First-principles data

Q: What does HSE give for a Li_Ga center in beta-Ga2O3 (C2/m) (charge -1, spin 1/2, on the Ga site with 4 O at a mean 1.84 Å, about Cs symmetry, nucleus: Ga with 6 O at 1.93 to 2.12 Å, 4.7 Å from the atom with the most spin, mean of 2 alike)?
A: The ⁶⁹Ga nuclear quadrupole coupling eQV_zz/h is 12.8 MHz, the η_EFG is 0.08 and the site spin magnetisation (Voronoi-cell integration) is 0.000 electrons.

Q: What does GGA-PBEsol give for the band of the Si-O stretch of OH bonded to Hf and Si (one mode per cell) at the reacting site before the step O-HfCl3* + H → O-HfCl2* + HCl (earlier: HfCl4 binds at O-H and loses Cl as HCl) on α-cristobalite SiO2(101) with 4.9 single silanols per nm² (1.6 nm² cell) (remark: such values missed their lab check in r2SCAN+rVV10; less sure, as it couples to atoms that were held)?
A: The harmonic vibrational wavenumber ν̃ is 807 cm-1.

Task: estimate the r²SCAN result for Al on one Ru site paired with Cl displaced from the center of a second, vacant Ru site in Ru (P63/mmc) (96-site supercell, 3.57 Å apart, on lattice sites 3.79 Å apart, sharing 2 host neighbours, Cl beside 3 Ru).
Answer: change in relaxation volume upon pair formation -0.1 Å³, largest displacement among the host lattice atoms 0.09 Å, Bader charge on Al 1.99 e, minimum Al-Ru distance 2.65 Å, Al off-site displacement 0.02 Å and Bader charge on Cl -0.47 e

Q: What does HSE06 on r²SCAN geometries give for an O atom (bonded to 4 In at 2.20 to 2.38 Å) in a-In2O3 (defect-free, quenched sample 6) (remark: such values missed their lab check; a learned potential made the glass)?
A: The ¹⁷O quadrupole coupling constant (C_Q) is -2.03 MHz.

Task: estimate the transition-state theory on PBEsol with r²SCAN+rVV10's prefactor result for a single Au atom adsorbed on Ta(110) at a biaxial strain of −1.5% (remark: not checked against measurements).
Answer: Γ_hop per path in the easiest direction at 25 °C 96000 s⁻¹, Γ_hop per path in the easiest direction at 100 °C 2.4e+06 s⁻¹, Γ_hop per path in the easiest direction at 250 °C 9.3e+07 s⁻¹ and Γ_hop per path in the easiest direction at 400 °C 7.1e+08 s⁻¹

Task: estimate the rev-vdW-DF2 result for SiCl3/Si-terminated Mo3Si(110) with an O precoverage of 11.8 nm⁻² (1.35 nm² cell) (remark: the surface itself rearranges; the layer has a lower arrangement that the search missed).
Answer: Bader charge on the adsorbate (net) 0.03 e, work function change upon adsorption, ΔΦ 0.11 eV and upper end of the adsorbate's harmonic vibrational spectrum 561 cm-1

Task: estimate the r²SCAN with a full core hole result for an O atom (neighbours Zn at 1.97 Å (which has 4 O), In at 2.20 Å (3 O), In at 2.23 Å (6 O), In at 2.41 Å (6 O); 2.62 Å from the defect) at an O vacancy (charge 0; the missing O was bonded to 1 In and 2 Zn; nearest metals In at 1.3 Å, Zn at 1.7 Å, Zn at 2.7 Å, Zn at 2.8 Å and Zn at 3.2 Å) in amorphous 5:1:6 indium-gallium-zinc oxide (1 eV broadening, energy scale calibrated to ZnO's measured peak) (remark: such values missed their lab check; a learned potential made the glass; includes a lasting rearrangement of the glass).
Answer: O K-edge onset energy (σ = 0.25 Mb) 531.67 eV, centre of gravity of the oxygen K-edge X-ray absorption spectrum over 528–548 eV 537.83 eV, oxygen K-edge absorption peak energy (1st of 2 peaks) 533.9 eV and O K-edge NEXAFS peak energy (2nd peak out of 2) 537.2 eV

Task: estimate the rev-vdW-DF2 result for the reaction Rh(C2H4)2(acac)* → Rh(CH3C(O)CHC(CH2)O)(C2H4)2* + H* on Rh(211) precovered with 7.9 O per nm² (1.78 nm² cell, acac: acetylacetonate) (remark: this method missed its lab check on clean surfaces' barriers; the surface itself rearranges; any barrier to entering the layer is left out).
Answer: energy of the activated complex relative to the reactant in the gas phase -0.13 eV